DFT results

Si(100)-(2×1), with one Cl on each dimer atom, Si atom (in SiH3; bonded to 3 H, and to Cl of the surface) of reacted Si2H6 (split into ClH3Si (with Cl from the slab, with no bond to the surface) and SiH3 (on Si)), coverage 0.85 per nm²
functional: PBEsol ΔSCF on r²SCAN+rVV10 geometries
remark: not checked against measurements; other products may be lower
Si 2p3/2 XPS chemical shift referenced to the Si atom bonded to Si and 3 H in the free Si2H6 molecule: 0.05 eV

wurtzite AlN doped with 2.08% B on the cation sites, stress-free, one quasi-random Al47BN48 cell, single domain
functional: r²SCAN+rVV10
remark: this method missed its lab check
piezoelectric charge constant d33: 5.0 pm/V
piezoelectric charge constant d31: -2.0 pm/V
piezoelectric charge constant d15: -2.4 pm/V
effective piezoelectric coefficient d33,f of a clamped film along c: 3.83 pm/V

gas-phase reaction PbEt4 → PbHEt3 + C2H4
functional: PBE0-D3(BJ)//ωB97M-V
remark: not checked against measurements
single-step barrier height in enthalpy at 298 K: 268.3 kJ mol⁻¹

IrAl [Pm-3m, No. 221], free-standing (110) slab, 1.06 nm thick,, 5 atomic layers, 300 K, current along [001]
functional: RPBE on rescaled r²SCAN geometries
remark: not checked against measurements
ballistic conductance per width G/W at -0.2 eV relative to the Fermi level: 11.6 G₀/nm
ballistic conductance per width G/W at -0.1 eV relative to the Fermi level: 11.2 G₀/nm
ballistic conductance per width G/W at +0.1 eV relative to the Fermi level: 9.77 G₀/nm
ballistic conductance per width G/W at +0.2 eV relative to the Fermi level: 9.06 G₀/nm

aqueous conversion of [Fe(C2H8N2)(H2O)4]²⁺ (octahedral, quintet, ligand bound by 2 amine N) to [Fe(C2H8N2)(H2O)3]²⁺ (trigonal bipyramidal, quintet, ligand bound by 2 amine N), balanced by liquid water; ligand, in any protonation state: ethylenediamine
functional: PBE0-D3(BJ)/SMD//B3LYP-D4 with no outer waters
remark: not checked against measurements
standard Gibbs energy change (ΔG°, 25 °C): 12.2 kJ mol⁻¹

reaction [Sn(OH)4(H2O)2] + C2H5NO2 ⇌ [Sn(C2H4NO2)(OH)3(H2O)] + 2 H2O in aqueous solution, ligand, in any protonation state: glycinate
functional: ωB97M-V/SMD//B3LYP-D4 with 12 explicit outer waters plus a DLPNO-CCSD(T) correction found without them
remark: not checked against measurements, and ωB97M-V/SMD's mean absolute error on binding constants is 1.8 log units
logarithmic equilibrium constant log K at 25 °C: 4.6

Hf(OtBu)4 adsorbed on amorphous Si3N4 with 4.3 NH2 and 4.3 NH per nm², coverage 0.43 per nm², intact
functional: RPBE-D3//r²SCAN+rVV10
remark: not checked against measurements; one small patch, and a learned potential made the glass; the surface is metastable, as it has a lower form
adsorption energy E_ads (negative = exothermic): -1.13 eV

the reaction Al(C2H5)2(Cp)* → Al(C2H5)(Cp)* + C2H5* on Al-terminated RuAl(100)
functional: RPBE//rev-vdW-DF2
remark: this method puts whole depositions too far uphill
ΔE_rxn (species adsorbed separately): -0.04 eV

gas-phase reaction Hf(MeCp)(NMe2)3 → Hf(MeCp)(NMe2)2 + NMe2
functional: ωB97M(2)//PBE0-D3(BJ)
remark: not checked against measurements
enthalpy of bond dissociation at 298 K: 382.9 kJ mol⁻¹

B-substituted GaN in the rocksalt structure (B cation-site fraction 2.08%), stress-free, one quasi-random Ga47BN48 cell
functional: LDA
remark: the same calculation in r2SCAN+rVV10 missed its lab check
relative energy (wurtzite phase = 0): 877.5 meV per formula unit

electron-induced dipolar dissociation of gaseous RuF(CO) into F⁻ and Ru(CO)⁺
functional: CCSD(T)//ωB97X-D3(BJ)
remark: not checked against measurements
thermodynamic energy threshold E_thr at 0 K: 8.58 eV

the gas-phase dissociation GeCl2Br2⁺ → GeClBr2⁺ + Cl
functional: ωB97M-V//ωB97X-D3(BJ)
remark: not checked against measurements
D(0 K): 1.42 eV

alpha-GaN, H interstitial defect, charge +1
functional: PBEsol
remark: rough, as an atom is too loosely held to be harmonic
radial force constant of the shortest H–N pair: 37.9 eV/Å²
radial force constant of the shortest H–Ga pair: 1.8 eV/Å²
radial force constant kr between H and each of the 2nd to 4th closest neighbouring Ga atoms: 1.3 eV/Å²

gas-phase reaction Ti(nBu)Cl3 → TiHCl3 + C4H8, C4H8: 1-butene
functional: r²SCAN-D4//PBE0-D3(BJ)
remark: not checked against measurements
reaction enthalpy ΔHr at T = 298 K: 149.4 kJ mol⁻¹

amorphous Si28B24N54C8H10 cell representing SiBCN with 8 at.% H, reaction B-N + H2O → B-OH + H-N of one molecule with one B-N bond, at one 1.45 Å bond picked for a low transition state, with the attacked B bonded to 3 N, and the leaving N to 1 H and 2 B at angles of 104° and 118° to the bond
functional: rev-vdW-DF2 on r²SCAN+rVV10 geometries
remark: barely checked against measurements; the glass is a bond-switching model; this glass's gap and easiest reactions may be those of defects; probably about 0.2 eV too low, to judge by coupled cluster on molecules; the attacked bond doesn't fully break
reaction barrier measured from the free molecule and the empty glass: -0.25 eV

Cl_i in the Mo(110)/a-SiO2/Mo(110) stack with 1.8 excess O per nm², 1.9 Å from the electrode's outer plane at interface 1, 8.9×10¹³ per cm²
functional: LAK
remark: one site in one model
number of electrons the electrode gains from the defect, from Bader analysis: -0.58
Q_Bader(Cl): -0.65 e

Cl⁺ fragment ion production via e⁻ + HfOCl2 → HfOCl + Cl⁺ + 2e⁻ in the gas phase
functional: PBE0-D3(BJ)//ωB97X-D3(BJ)
remark: not checked against measurements
thermodynamic energy threshold E_thr at 0 K: 17.85 eV

an isolated pair of neutral Ge and Cs atoms, lowest electronic state found, relative to the separate atoms
functional: scalar-relativistic LDA
remark: not checked against measurements
interaction energy at a separation of 0.7 Å: 837.3 eV
interaction energy at a separation of 0.8 Å: 507.1 eV
interaction energy at a separation of 0.9 Å: 312.9 eV
interaction energy at a separation of 1 Å: 200.4 eV
interaction energy at a separation of 1.1 Å: 133.0 eV
interaction energy at a separation of 1.2 Å: 90.32 eV

bare W(110), tetrakis(dimethylamido)hafnium adsorbed on a full inhibitor layer of butyl(dimethylamino)dimethylsilane (bound by SiMe2(nBu)(NMe2) → SiC8H20N* + ½ H2; 2.0 per nm²), less one molecule per cell,, 1.48 nm² cell
functional: optB88-vdW//r²SCAN+rVV10
remark: not checked against measurements
non-dissociative adsorption energy (negative if bound): -1.04 eV

InGaZnO4 [P2/m, No. 10], F-F pair (F_O–F_i), with its cations ordered, in its lowest form at each charge
functional: DD-r²SCAN
remark: not checked against measurements
relaxation volume of the defect with charge +1, electron chemical potential at the VBM: 12.3 Å3
ΔV_rel (q = +1, EF = EC): 16.0 Å3

diffusion of the Si self-interstitial along the Σ5 (210)[001] symmetric tilt grain boundary in fluorite NiSi2
functional: r2SCAN
remark: not checked against measurements; the defect's lowest form includes an antisite, and might come apart
defect segregation energy with respect to bulk NiSi2 (negative = bound): -3.88 eV

anatase TiO2 [I41/amd], Al on Ti's site next to a vacancy of O, charge +2, spin 1/2, about C1 symmetry, nucleus: O with 3 Ti at 1.90 to 2.03 Å, 2.7 Å from the atom with the most spin
functional: DD-PBE0 on HSE06 geometries
remark: the defect's images may have set the spin's place
¹⁷O isotropic hyperfine coupling constant: -8.90 MHz
oxygen-17 anisotropic hyperfine constant b, defined by A∥ = a + 2b: -8.63 MHz
local spin population from Voronoi analysis: 0.051 electrons

silanol-terminated SiO2 (α-cristobalite, (101) face) with 4.9 single ≡Si–OH sites per nm², O atom (in C7H9O2Si; bonded to C and Si; accepting an H bond from O) of the adsorbed product of the step O-SiPh(OMe)2* + H2O → O-SiPh(OH)(OMe)* + MeOH (earlier: SiPh(OMe)3 binds at O-H and loses OMe as MeOH), coverage 0.61 per nm²
functional: r²SCAN ΔSCF on r²SCAN+rVV10 geometries
remark: its lab check passed, but had no case like this; the product may have lower forms
O 1s XPS binding energy referred to the vacuum level of the surface before adsorption and calibrated to a single measured peak: 538.00 eV
O 1s BE shift from the substrate signal: 0.03 eV
O 1s core-level shift excluding final-state screening, relative to the same line of the substrate: 0.06 eV
final-state component of the O 1s CLS (referenced to the substrate line): -0.03 eV

amorphous In-Ga-Zn oxide (In:Ga:Zn = 3:2:1), O atom (bonded to 2 In and 1 Ga; 3.32 Å from the defect) at an O vacancy holding one H (charge -1; as H on metal; the missing O was bonded to 3 In and 1 Ga; nearest metals Ga at 2.0 Å, In at 2.3 Å, In at 2.3 Å, In at 2.8 Å and Zn at 3.5 Å)
functional: HSE06 on r²SCAN geometries
remark: such values missed their lab check; a learned potential made the glass; it may ionize in a larger cell; metals trap two of the electrons, and in HSE06 such forms are almost never as stable as charge +1; includes a lasting rearrangement of the glass
¹⁷O quadrupole coupling constant (C_Q): 6.05 MHz